Calculated properties

Within WC, HfCoNiSi2 [C2/m] is found to have a D(E) averaged from about 0.2 eV below to about 0.2 eV above EF of 0.671 states/eV per atom.

Within r2SCAN+D3(BJ), a neutral Al interstitial in wurtzite AlN [P63mc] (under +1% of biaxial strain in the (0001) plane, 36-atom cell) is found to have a largest single-site spin moment (m_max) of 0.044 Bohr magnetons.

Within PBE0, Li3As [P6/mmm] is found to have a computed maximum bandgap in the neighbourhood of the Fermi energy of 2.186 eV and a computed occupied-unoccupied gap of 2.186 eV.

Within PET-OMat-S (machine-learned potential), MgCdTeSe [I2_12_12_1] is found to have an atomic volume of 31.7 Å³ per atom.